Simulation summary

| compound | space group | case | method | remark | formation enthalpy [eV] |
|---|---|---|---|---|---|
| trigonal Al₆Ga₂Ru | P31m, trigonal | neutral ruthenium-on-aluminum antisite (Ru(Al)) (13-fold site), supercell size: 27 atoms, reference: pure elements | hybrid DFT (HSE06) | doubtful: it includes the strain energy of another functional's geometry | -0.3 |
| trigonal Rh₂SrP₂ | P3₂21, trigonal | neutral rhodium vacancy (V(Rh)) (site 1 of 2), supercell size: 30 atoms, reference: pure elements | r²SCAN+D3(BJ)-ATM | - | 3.0 |
| monoclinic Ga₂Se₃ (gallium(III) selenide) | C2/m, monoclinic | neutral selenium vacancy (V(Se)) (site 1 of 3), 30-atom simulation cell, Ga-rich chemical potentials | DFT (LDA) | doubtful: it includes the strain energy of another functional's geometry | 1.5 |
| tetragonal Nb₄Ba₃KO₁₂ | P4/mmm, tetragonal | neutral niobium self-interstitial (Nbᵢ), supercell size: 40 atoms, reference: pure elements | DFT (r2SCAN) | - | 6.8 |
| Y3PdAuAgIn3 | P3 | neutral Y vacancy, 27-atom cell, from the pure elements | r²SCAN+D3(BJ) | doubtful | 3.3 |
| tetragonal RhPdCaGe₂ | I4̄m2, tetragonal | neutral rhodium-on-germanium antisite (Rh(Ge)), supercell size: 25 atoms, reference: pure elements | DFT-PBEsol | - | 1.3 |
| tetragonal Al₁₂GaZn₃ | P4/mmm, tetragonal | neutral aluminum vacancy (V(Al)) (site 3 of 5), supercell size: 32 atoms, reference: pure elements | DFT (r2SCAN) | - | 0.5 |
| monoclinic Ag₅Pd₆Mg | C2/m, monoclinic | neutral palladium vacancy (V(Pd)) (next to 6 Ag, 2 Mg and 4 Pd), supercell size: 36 atoms, reference: pure elements | hybrid DFT (HSE06) | doubtful: it includes the strain energy of another functional's geometry | 1.2 |